B36CMg3Si9 (R3m, No. 160) was studied in DFT-r2SCAN (remark: signs depend on the cell's orientation), where its e15 equals -0.27 C m⁻², its e22 equals -0.06 C m⁻², its e31 equals -0.06 C m⁻² and its e33 equals -1.05 C m⁻².